* amorphous indium gallium zinc oxide with an atomic ratio of In:Ga:Zn = 1:4:1, Zn atom (bonded to 4 O; 2.98 Å from the defect) at an O vacancy (charge +2; the missing O was bonded to 3 Ga; nearest metals Ga at 2.3 Å, Ga at 2.3 Å, Ga at 2.9 Å, Zn at 3.0 Å and Ga at 3.0 Å): r2SCAN (remark: such values missed their lab check; a learned potential made the glass; includes a lasting rearrangement of the glass; the sign means little, as η is near 1) ⁶⁷Zn C_Q 10.2 MHz, electric-field-gradient (EFG) asymmetry η 0.97
* amorphous indium gallium zinc oxide with an atomic ratio of In:Ga:Zn = 2:1:3, Zn atom (bonded to 4 O; 2.93 Å from the defect) at an O vacancy holding one H (charge +1; as H on metal; the missing O was bonded to 1 Ga and 2 Zn; nearest metals Ga at 1.8 Å, Zn at 1.9 Å, Zn at 2.1 Å, Zn at 2.9 Å and Ga at 3.3 Å): r2SCAN (remark: such values missed their lab check; a learned potential made the glass) ⁶⁷Zn C_Q 33.0 MHz, electric-field-gradient (EFG) asymmetry η 0.07